First-principles data

La at the Σ9 (221)[1-10] symmetric tilt grain boundary in bcc Mo, one solute atom per 0.89 nm² by r2SCAN (remark: not checked against measurements) -> E_seg^FS (substitutional site in bulk Mo → as-cleaved surface site, negative = bound) -4.79 eV